{"formula": "Sr7CaPt2O12", "sg": "R32", "case": "at 600 K", "xc": "r²SCAN", "50% thermal conductivity accumulation frequency [1/cm]": 58, "90% thermal conductivity accumulation frequency [1/cm]": 137}
{"formula": "ordered Ba0.5Sr0.5F2", "sg": "P4/mmm", "case": "for T = 300 K", "xc": "r²SCAN", "50% thermal conductivity accumulation frequency [1/cm]": 55, "90% thermal conductivity accumulation frequency [1/cm]": 184}